First-principles data

compound  space group  system  theory  remark  result
orthorhombic Y$_{2}$Ag$_{2}$Ga  Cmmm  -  r²SCAN  -  density 6.913 g/cm³; mean distance to the nearest neighbour 2.867 Å; lattice constant a 4.441 Å; lattice constant b 14.33 Å; lattice constant c 3.496 Å; mean distance from the Ag site to its 9 nearest neighbours 2.987 Å
tetragonal Nb$_{2}$Zn  I4/mcm  -  HISS  -  calculated band gap 0.0 eV
trigonal ScGa$_{4}$AlSb$_{6}$  P3m1  -  HISS+SOC  -  calculated band gap 0.9 eV
rhombohedral ordered Ge$_{0.5}$Si$_{0.5}$C  R3m  -  r²SCAN  -  calculated band gap 0.6 eV
tetragonal NaBSiS$_{4}$  I$\bar{4}$  -  DD-RSH-CAM  -  calculated smallest direct gap 5.220 eV
IrPtSi  F-43m  -  PBEsol  -  density of states within about 0.2 eV of the Fermi level 0.290 states/eV per atom; mean Fermi velocity 10.72 10⁵ m/s; shear modulus (Hill average) 98.53 GPa; Young's modulus (Hill average) 262.6 GPa; elastic constant C11 484.4 GPa; elastic constant C12 149.4 GPa
CuAu-type In$_{0.5}$Ga$_{0.5}$As  -  uniaxial strain ε = +1% along [001]  PET-OMat-S+D3(BJ) (machine-learned potential)  without LO-TO splitting  highest zone-center phonon 240 cm⁻¹
Ag2CdHfSe2Te2  Fmm2  -  rev-vdW-DF2  doubtful: it includes the strain energy of another functional's geometry  formation energy -0.4 eV per atom